[DFT-r2SCAN] Er3WN3 in P4/nmm: shear modulus G = 139 GPa, modulus of elasticity = 338 GPa
[DFT-r2SCAN] Cu2Mo2O8Zn in P21/c, no. 14: shear modulus G = 23 GPa, modulus of elasticity = 58 GPa
[DFT-r2SCAN] CoOs3Si6 in P-4c2, no. 116: shear modulus G = 104 GPa, modulus of elasticity = 270 GPa
[r2SCAN+rVV10] Cu2HgS2Se2Si in C2, no. 5: shear modulus G = 27 GPa, modulus of elasticity = 73 GPa
[r2SCAN+rVV10] Cs11InNb4Te4S12 in P1: shear modulus G = 7 GPa, modulus of elasticity = 17 GPa
[DFT-r2SCAN] InPt2Zr in P63/mmc, no. 194: shear modulus G = 50 GPa, modulus of elasticity = 137 GPa
[DFT-r2SCAN] AuHfTa2 in P4/nmm, no. 129: shear modulus G = 51 GPa, modulus of elasticity = 139 GPa
[DFT-r2SCAN] Al3BN4 in I-42m, no. 121: shear modulus G = 159 GPa, modulus of elasticity = 391 GPa
[r2SCAN+U] double perovskite Ba2MnMoO6: shear modulus G = 68 GPa, modulus of elasticity = 175 GPa
[DFT-r2SCAN] GeMo3 in P4/nmm, no. 129: shear modulus G = 127 GPa, modulus of elasticity = 322 GPa
[r2SCAN+rVV10] CdF7PmSr in P-1, no. 2: shear modulus G = 42 GPa, modulus of elasticity = 111 GPa
[DFT-r2SCAN] LiSc8(NH)(NH2)3F20 in P1: shear modulus G = 28 GPa, modulus of elasticity = 63 GPa